DFT results

PtAl4Si (R-3m) was studied in HSE06 hybrid DFT, where its DOS within ~0.2 eV of EF equals 0.212 states/eV per atom.
WRu3N4 (P3m1) (cell parameters taken from WMo3N4) was studied in HISS+SOC, where its DOS within ~0.2 eV of EF equals 0.233 states/eV per atom.
Within vdW-DF, SrCa2LaNi (P4/mmm) is found to have a DOS within ~0.2 eV of EF of 0.762 states/eV per atom.
WAl2Cu (P4/mmm) (cell parameters taken from WPt2Cu) was studied in HSE06 hybrid DFT, where its DOS within ~0.2 eV of EF equals 0.436 states/eV per atom.
Within PBEsol+SOC, CrNi5 (P-62m) is found to have a DOS within ~0.2 eV of EF of 1.613 states/eV per atom, a maximum local spin moment of 0.988 μB and a maximum magnitude of the site-projected orbital moment of 0.008 μB.
HfNbSi2C4 (P3m1) (-0.75% isotropic strain within the (0001) plane) was studied in r2SCAN meta-GGA, where its DOS within ~0.2 eV of EF equals 0.366 states/eV per atom, its E(ε) − E(0) equals 1.633 meV per atom and its average of the two in-plane principal stresses (tension taken as positive) equals -2.754 GPa.
Within MS-PBEl, BaFe2PAs (I4mm) (uniaxial strain ε = -1.5% along [100]) is found to have a DOS within ~0.2 eV of EF of 0.580 states/eV per atom, an E(ε) − E(0) of 1.783 meV per atom and a uniaxial normal stress (compression negative) of -1.992 GPa.
Within HSE06 hybrid DFT, NiSi2 (Pnnm) (cell parameters taken from PtSi2) is found to have a DOS within ~0.2 eV of EF of 0.286 states/eV per atom.
Within r2SCAN meta-GGA, Pd2Al (I4/mmm) is found to have a DOS within ~0.2 eV of EF of 0.305 states/eV per atom, a Drude plasma energy ħω_p averaged over directions of 6.990 eV, an ωp (basal plane) of 6.836 eV, a bare c-axis plasma frequency ωp,c of 7.289 eV, an orientation-averaged ρλ product of 9.874 10⁻¹⁶ Ω m² and an in-plane ρλ product of 9.917 10⁻¹⁶ Ω m².
ZrTiNi (P4/nmm) (cell parameters taken from ZrTiPd) was studied in r2SCAN-L, where its DOS within ~0.2 eV of EF equals 1.189 states/eV per atom.
Within HISS, SrPtGa2Si (I4mm) (cell parameters taken from SrPtAl2Si) is found to have a DOS within ~0.2 eV of EF of 0.294 states/eV per atom.
Within LDA (VWN), HfTaNb (I4mm) is found to have a DOS within ~0.2 eV of EF of 1.382 states/eV per atom and a Fermi-surface average of vF of 3.608 10⁵ m/s.
Within rSCAN, Mg3AuCu2 (P-3m1) is found to have a DOS within ~0.2 eV of EF of 0.282 states/eV per atom.
Within LAK, IrPtAl2 (P4/mmm) is found to have a DOS within ~0.2 eV of EF of 0.186 states/eV per atom and a Fermi-surface average of vF of 11.28 10⁵ m/s.
Within WC, PdNiAuIn (Pmmm) (-1% isotropic strain within the (001) plane) is found to have a DOS within ~0.2 eV of EF of 0.281 states/eV per atom.
Within rev-vdW-DF2, ordered Hf0.5Ti0.5SeTe (P-3m1) is found to have a DOS within ~0.2 eV of EF of 0.486 states/eV per atom.